Within DFT (PBEsol), tetragonal Ir$_2$WTi$_3$ (P4/mmm) is found to have a ΔE$_f$ of -0.63 eV atom⁻¹.